{"formula": "SbTe2", "case": "sheet, on the lattice of CoTe2", "xc": "PET-OMat-S (machine-learned potential)", "lowest optical phonon at the zone centre (negative if imaginary) [cm⁻¹]": 82.84}
{"formula": "AlCu", "sg": "R-3m", "case": "+1.2% uniaxial strain along [0001]", "xc": "PW91", "lowest optical phonon at the zone centre (negative if imaginary) [cm⁻¹]": 164.6}
{"formula": "ThNi2Ge2", "sg": "I4/mmm", "case": "+1.5% biaxial strain in the (001) plane, other dimensions held", "xc": "r2SCAN meta-GGA", "lowest optical phonon at the zone centre (negative if imaginary) [cm⁻¹]": 17.43}
{"formula": "HfTa₂", "sg": "Fd3̄m", "xc": "r2SCAN meta-GGA", "lowest optical phonon at the zone centre (negative if imaginary) [cm⁻¹]": -53.89}
{"formula": "Zr3CN2", "sg": "I4/mmm", "xc": "MACE-MPA-0 (machine-learned potential)", "lowest optical phonon at the zone centre (negative if imaginary) [cm⁻¹]": 145.4}
{"formula": "ordered In₀.₇₅Ga₀.₂₅Se", "sg": "P3m1", "xc": "PET-OMat-S+D3(BJ) (machine-learned potential)", "lowest optical phonon at the zone centre (negative if imaginary) [cm⁻¹]": 17.83}
{"formula": "ZrTe₂ (zirconium ditelluride)", "sg": "P3̄m1", "case": "-1% biaxial strain in the (0001) plane", "xc": "DFT-LDA", "lowest optical phonon at the zone centre (negative if imaginary) [cm⁻¹]": 103.8}
{"formula": "ordered Hf₀.₂₅Zr₀.₇₅Si", "sg": "Pm", "xc": "SevenNet-0 (machine-learned potential)", "lowest optical phonon at the zone centre (negative if imaginary) [cm⁻¹]": 97.67}
{"formula": "ClSbSr₂", "sg": "P3m1", "xc": "PET-OMat-S (machine-learned potential)", "lowest optical phonon at the zone centre (negative if imaginary) [cm⁻¹]": 63.51}
{"formula": "ordered CdS₀.₂₅Se₀.₅Te₀.₂₅", "sg": "Pm", "xc": "PET-OMat-S+D3(BJ) (machine-learned potential)", "lowest optical phonon at the zone centre (negative if imaginary) [cm⁻¹]": 26.00}
{"formula": "AsBa₃N", "sg": "Pm3̄m", "xc": "DFT (PBEsol)", "remark": "doubtful: two programs disagree under PBEsol", "lowest optical phonon at the zone centre (negative if imaginary) [cm⁻¹]": -222.1}
{"formula": "ilmenite-type potassium metaantimonate", "xc": "DFT (PBEsol)", "lowest optical phonon at the zone centre (negative if imaginary) [cm⁻¹]": 130.6, "mean electronic relative permittivity": 3.232, "long-wavelength refractive index (mean over directions)": 1.798, "birefringence (extraordinary less ordinary index)": -0.189}